DFT-PBEsol gives the (001) facet of Zr2Pd2Au (Cmcm, #63) (thickness t = 9.7 Å) a near-Fermi-level density of states (DOS, window half-width ≈ 0.2 eV) of 0.774 states/eV per atom.

r2SCAN+SOC gives the (010) facet of YIr2B2 (Fddd, #70) (thickness t = 4.6 Å) a calculated band gap E_g of 0.00 eV.

DFT-r2SCAN gives Fe substituting for Ru in Mg2RuPt9 (P4/mmm) (1 in 4) an a of 3.914 Å, a cell length c of 11.80 Å and a mean dopant–neighbour distance over the 12 closest atoms of 2.755 Å.

r2SCAN+rVV10 predicts that magnesium incorporated on the gold sublattice in LaAuO3 (P2_1/m, #11) (substitution level 1/6) (remark: doubtful: it includes the strain energy of another functional's geometry) has a substitutional energy of -3.21 eV.

DFT-HSE06 gives Pd6Au5In (Immm, #71) a near-Fermi-level density of states (DOS, window half-width ≈ 0.4 eV) of 0.240 states/eV per atom.

vdW-DF predicts that a neutral missing yttrium atom (11-fold site) in Y6RuSb2 (P-62m, #189) (relative to the pure elements, supercell of 27 atoms) (remark: doubtful: it includes the strain energy of another functional's geometry) has a ΔE_f of 1.44 eV.

DFT-PBEsol gives Ca2LaAu2 (P4/mbm, #127) (remark: doubtful) a near-Fermi-level density of states (DOS, window half-width ≈ 0.2 eV) of 0.710 states/eV per atom.

DFT-PBEsol predicts that Sn2GeSi (P-3m1, #164) has an atomic volume of 27.6 Å^3/atom.